PdNiZnIn (110) in #216 (d_slab = 4.3 Å) was studied in HSE06, where its calculated band gap equals 0.0 eV.
Within HSE06, CoPS in Pmn21 is found to have a calculated band gap of 1.2 eV. In experiments on CoPS (pyrite-type derivative, tetragonal), the band gap is 0.4 eV (298 K).
Within HSE06, Y4Ga2O in #139 is found to have a calculated band gap of 0.0 eV.
Within MS-PBEl, LaNi2In in #166 is found to have a calculated band gap of 0.0 eV.
A (010) surface slab of Ca2Pt2Cd (about 9 Å thick, with nickel in place of the outermost platinum) was studied in BLYP, where its calculated band gap equals 0.0 eV.
Within PBEsol, the (110) surface of Zr2InAl in Pmmm (10.0 Å film) is found to have a calculated band gap of 0.0 eV.
Within PBEsol+DMFT, MnCu4In (10-10) in #186 (d_slab = 8.4 Å) is found to have a calculated band gap of 0.0 eV.
MoNiAs in #189 was studied in N12, where its calculated band gap equals 0.0 eV.
The (10-10) surface of SrAu6Si in R-3m (3.9 Å film) was studied in r2SCAN, where its calculated band gap equals 0.0 eV.
In3GaN2As2 in #8 was studied in PBEsol, where its calculated band gap equals 0.0 eV.
Within HISS, Ti2Bi in #139 is found to have a calculated band gap of 0.0 eV.
Within HISS+SOC, HgGa4P4Se (11-20) in #160 (d_slab = 7.8 Å) is found to have a calculated band gap of 2.4 eV.